Simulation summary

## Co$_{6}$Fe (#139)
DFT (r2SCAN) results
ΔH$_{f}$: -0.1 eV atom⁻¹

## WSn$_{8}$Hg$_{7}$Ag$_{16}$Se$_{32}$ (#1)
r2SCAN+rVV10 results
ΔH$_{f}$: -0.2 eV atom⁻¹

## AlGaAg$_{2}$Te$_{4}$ (#82)
r2SCAN+rVV10 results
ΔH$_{f}$: -0.3 eV atom⁻¹

## ZnCu$_{3}$Ti (#63)
DFT (r2SCAN) results
ΔH$_{f}$: -0.1 eV atom⁻¹

## Ag8Ga7BSe8S8 (P1)
r2SCANh results
ΔH$_{f}$: -0.6 eV atom⁻¹

## Sn$_{5}$TiU$_{3}$ (#193)
DFT (r2SCAN) results
ΔH$_{f}$: -0.3 eV atom⁻¹

## Bi$_{3}$Pb$_{5}$ (#38)
r2SCAN+rVV10 results
ΔH$_{f}$: 0.0 eV atom⁻¹

## Sn$_{2}$RuLu$_{2}$ (#12)
DFT (r2SCAN) results
ΔH$_{f}$: -0.6 eV atom⁻¹